DFT results

Si6H22N2O6P2 (P21/c) by r2SCAN+D3(BJ) => mean distance from the Si site to its 2 nearest neighbours 1.482 Å